| crystal | symmetry | case | method | remark | result | experimental value |
|---|---|---|---|---|---|---|
| Sc2PtSn | P21/m | neutral Pt vacancy, 32-atom cell | HSE12s | - | N(E) within ~0.4 eV of E_F 0.339 states/eV per atom | - |
| Ta-Fe-Al compound TaFe4Al3 | P4/mmm, #123 | Ta_{Al} (q = 0) (next to 5 Al, 8 Fe and 1 Ta), calculated in a cell of 32 atoms | r²SCAN+rVV10 | doubtful: the cells may be in different spin or electronic states, so their differences needn't come from the stated change | N(E) within ~0.4 eV of E_F 0.591 states/eV per atom; degree of spin polarisation around E_F -32.03 %; net μ_spin per cell 13.66 Bohr magnetons | - |
| NiRh2S4 | I41/amd | Bi substituting for Ni, 1 in 4 | r2SCAN | - | N(E) within ~0.4 eV of E_F 0.540 states/eV per atom | - |
| Ta6W5Ru | Immm | neutral W vacancy (site 1 of 3), 24-atom cell | r2SCAN | - | N(E) within ~0.4 eV of E_F 0.650 states/eV per atom | - |
| Cu3AsS4 | P-43m, #215 | - | r²SCAN+SOC | - | N(E) within ~0.4 eV of E_F 0.344 states/eV per atom | - |
| Ba-Ni-Zn compound BaNi3Zn2 | P6/mmm, #191 | Ni_{Zn} (q = 0), calculated in a cell of 36 atoms | r2SCAN | - | N(E) within ~0.4 eV of E_F 0.561 states/eV per atom | - |
| WMo3CrC5 (tungsten molybdenum chromium carbide) | Amm2, #38 | Cu_{Cr}, 1 out of 5 | HSE06 | - | N(E) within ~0.4 eV of E_F 0.188 states/eV per atom | - |
| La6GeBi2Te3 | C2/m, #12 | Bi_{i} (q = 0), calculated in a cell of 36 atoms | vdW-DF2 | - | N(E) within ~0.4 eV of E_F 0.463 states/eV per atom | - |
| PtNiCuAl | Pmmm | Mn substituting for Ni, 1 in 8 | PBEsol | - | N(E) within ~0.4 eV of E_F 0.356 states/eV per atom; degree of spin polarisation around E_F -17.38 %; net μ_spin per cell 3.651 Bohr magnetons; maximum local spin moment 3.346 Bohr magnetons | - |
| tetrataenite (NiFe) | - | - | optB86b-vdW | - | N(E) within ~0.4 eV of E_F 0.838 states/eV per atom; degree of spin polarisation around E_F -35.15 %; maximum local spin moment 2.592 Bohr magnetons | Fe0.5Ni0.5 (alloy, Fm-3m): ordered moment 2.6 μB (for Fe, neutron diffraction and magnetometry) |
| Ge5Si5C2 | P1 | neutral Ge vacancy (site 1 of 5), 48-atom cell | GFN1-xTB (tight binding) | - | N(E) within ~0.4 eV of E_F 0.185 states/eV per atom | - |
| V4AlSe8 (vanadium aluminum selenide) | F-43m, #216 | Al_{i} (q = 0), calculated in a cell of 26 atoms | r2SCAN | doubtful: the cells may be in different spin or electronic states, so their differences needn't come from the stated change | N(E) within ~0.4 eV of E_F 0.328 states/eV per atom; degree of spin polarisation around E_F 26.48 %; net μ_spin per cell 6.994 Bohr magnetons | - |
| Mg-Rh-Pd-Zn compound MgRhPdZn | F-43m, #216 | Cd_{Mg}, 1 out of 8 | PBEsol | - | N(E) within ~0.4 eV of E_F 0.304 states/eV per atom | - |
| La3CoBi | I4/mcm | - | r²SCAN+SOC | - | N(E) within ~0.4 eV of E_F 0.657 states/eV per atom | - |
| Cu4BiP10 (copper bismuth phosphide) | R3m, #160 | Bi_{Cu} (q = 0) (3-fold site), calculated in a cell of 30 atoms | HSE06 | - | N(E) within ~0.4 eV of E_F 0.184 states/eV per atom | - |
| Cr2GaC MAX phase | P63/mmc, #194 | - | LDA | - | N(E) within ~0.4 eV of E_F 0.911 states/eV per atom | - |
| Y3AuAl3Ge2 | P31m | Lu substituting for Y, 1 in 9 | PBEsol | - | N(E) within ~0.4 eV of E_F 0.450 states/eV per atom | - |
| Si5C7 | Pmm2, #25 | P_{Si} (site 4 of 5), 1 out of 20 | r2SCAN | - | N(E) within ~0.4 eV of E_F 0.107 states/eV per atom | - |
| Sn3Si4C3 | P1, #1 | V_{Si} (q = 0) (site 3 of 4), calculated in a cell of 30 atoms | PBEsol | doubtful: a label or description may not fit the structure that was computed | N(E) within ~0.4 eV of E_F 0.214 states/eV per atom | - |
| PdNb2S6 (palladium niobium sulfide) | C2/m, #12 | P_{S} (site 1 of 3), 1 out of 18 | HSEsol | - | N(E) within ~0.4 eV of E_F 0.094 states/eV per atom | - |
| Ni-Ag-Cu compound Ni2AgCu3 | P4/mmm, #123 | - | r2SCAN | - | N(E) within ~0.4 eV of E_F 1.035 states/eV per atom | - |
| WMo4Ge10 (tungsten molybdenum germanide) | Fmmm, #69 | - | PBEsol | - | N(E) within ~0.4 eV of E_F 0.258 states/eV per atom; Hill shear modulus 146.4 GPa; Hill Young's modulus E_H 346.6 GPa; ν_H 0.184; longitudinal wave speed c_L in a polycrystal 6.258 km/s; isotropic aggregate V_S 3.896 km/s | - |
| hP16-WB3 | P63/mmc, #194 | V_{W} (q = 0) (site 2 of 2), calculated in a cell of 48 atoms | HSE06 | - | N(E) within ~0.4 eV of E_F 0.097 states/eV per atom | - |
| Zr7As4 (zirconium arsenide) | P-1, #2 | Pb_{As} (site 4 of 4), 1 out of 16 | r2SCAN | - | N(E) within ~0.4 eV of E_F 0.641 states/eV per atom | - |